formula & system & method & remark & surface energy (mean of both faces, relative to the crystal and free H2O at 0 K) [J m-2] & average adsorption energy E$_{ads}$ per H$_{2}$O molecule, referenced to the clean slab (negative if favourable) [eV] \\
\hline
free-standing (111) slab of monoclinic (P21/c) HfO$_{2}$ with 8 cation layers & surface loading of 4 H$_{2}$O for every 49 Å² of each face & r2SCAN+rVV10 & this method missed its lab check & -0.16 & -1.430 \\